{"compound": "fcc La", "space_group": "Fm-3m", "method": "DFT-LDA", "DOS within ~0.4 eV of EF [states/eV per atom]": 1.599}